{"compound": "Cs2KHTe2O8", "space_group": "C2/m, No. 12", "method": "HSE06 hybrid DFT", "mean distance from the Te site to its 4 nearest neighbours [Å]": 1.815}
{"compound": "BiSb3As4Te4", "space_group": "Cm, No. 8", "method": "r²SCAN+D3(BJ)", "mean distance from the Te site to its 4 nearest neighbours [Å]": 3.065}
{"compound": "InBiTe2", "space_group": "C2/c, No. 15", "method": "r2SCAN meta-GGA", "mean distance from the Te site to its 4 nearest neighbours [Å]": 2.983}
{"compound": "Cu3AsTe4", "space_group": "Pm, No. 6", "method": "r2SCAN meta-GGA", "mean distance from the Te site to its 4 nearest neighbours [Å]": 2.596}
{"compound": "Ag4Zn2TiGeTe8", "space_group": "C2, No. 5", "method": "r2SCAN meta-GGA", "mean distance from the Te site to its 4 nearest neighbours [Å]": 2.713}
{"compound": "Fe2Te3O12", "space_group": "P21/c", "method": "r2SCAN meta-GGA", "remark": "not the ground state", "mean distance from the Te site to its 4 nearest neighbours [Å]": 1.820}
{"compound": "CdHgZn2Te4", "space_group": "Pm, No. 6", "method": "DFT (PBEsol)", "mean distance from the Te site to its 4 nearest neighbours [Å]": 2.723}